DFT results

BN2S2OF7 (P21/m) / r2SCAN+rVV10 shifted to the HSE06 gap / long-wavelength limit of the optical refractive index n_∞: 1.51 / high-frequency dielectric constant: 2.29 / 589 nm refractive index: 1.52 / static electronic birefringence: 0.138 / birefringence at a wavelength of 589 nm: 0.145 / V_d: 72
Sc5Zr3 (Pmn2_1, no. 31) / DFT (r2SCAN) / magnetic moment: 0.00 Bohr magnetons per atom
LaNiIr (P-6m2, no. 187) / DFT (r2SCAN) / average net Bader charge per La atom: 1.59 e / average net Bader charge per Ni atom: -0.35 e / average net Bader charge per Ir atom: -1.24 e
BaRuO4Br (C2/m) / DFT (r2SCAN) / mean atomic volume: 23.6 Å³/atom